crystal & symmetry & case & functional & result \\
\hline
HfSiC2 & P63mc & -3% uniaxial strain along [11-20] & PBEsol & strain energy 9.120 meV per atom; uniaxial tensile stress (negative in compression) -7.651 GPa \\
orthorhombic Al$_{2}$HfO$_{6}$Sr & Imm2 & +3% biaxial strain in the (100) plane & PBE & strain energy 20.34 meV per atom; ⟨σ$_{∥}$⟩ (tension positive) 10.00 GPa \\
GaInSe$_{3}$ & - & isolated sheet, -1% uniaxial strain in its plane, at right angles to a shortest lattice vector & PBE & strain energy 0.613 meV per atom; uniaxial membrane stress (negative in compression) -0.661 N/m \\
monoclinic GeO$_{6}$Si$_{2}$ & C2 & +2% uniaxial strain along [001], other dimensions held & PBEsol & strain energy 1.435 meV per atom; uniaxial tensile stress (negative in compression) 1.872 GPa \\
tetragonal Cu$_{2}$InSe$_{4}$Tl & I-4 & +2.4% uniaxial strain along [001], other dimensions held & PBE & strain energy 2.763 meV per atom; uniaxial tensile stress (negative in compression) 1.536 GPa \\
orthorhombic ditantalum pentoxide & Pmmn & -1.5% biaxial strain in the (001) plane & CHGNet 0.3.0 (machine-learned potential) & strain energy 8.779 meV per atom; ⟨σ$_{∥}$⟩ (tension positive) -6.371 GPa \\
ZnSiO3 & Ibam & +2.4% uniaxial strain along [001], other dimensions held & PET-OMat-S (machine-learned potential) & strain energy 7.325 meV per atom; uniaxial tensile stress (negative in compression) 6.719 GPa \\
hexagonal FeNi & P-6m2 & +3% shear strain between [1-100] and [0001] & EAM (force field) & strain energy 1.135 meV per atom; shear stress σ$_{s}$ 1.043 GPa \\
trigonal carborundum & P3m1 & +3% biaxial strain in the (10-10) plane, other dimensions held & PET-OMAD-S (machine-learned potential) & strain energy 30.16 meV per atom; ⟨σ$_{∥}$⟩ (tension positive) 14.70 GPa \\
trigonal C$_{2}$K$_{2}$Pt & P-3m1 & +3.6% shear strain between [11-20] and [1-100] & PET-MAD-S 1.6 (machine-learned potential) & strain energy 1.012 meV per atom; shear stress σ$_{s}$ 0.390 GPa \\
monoclinic Al$_{4}$GaP$_{4}$Sb & Cm & -4.5% biaxial strain in the (001) plane & GFN1-xTB (tight binding) & strain energy 32.60 meV per atom; ⟨σ$_{∥}$⟩ (tension positive) -5.511 GPa \\
monoclinic ordered Ge$_{1.5}$Si$_{1.5}$N$_{4}$ & C2 & +1.2% uniaxial strain along [100] & PBE & strain energy 1.516 meV per atom; uniaxial tensile stress (negative in compression) 3.960 GPa \\